Calculated properties

Task: estimate the DFT-PBEsol result for AlTaO4 in Cmc21 (+1.5% biaxial strain in the (001) plane, other dimensions held).
Answer: computed band-gap energy 3.2 eV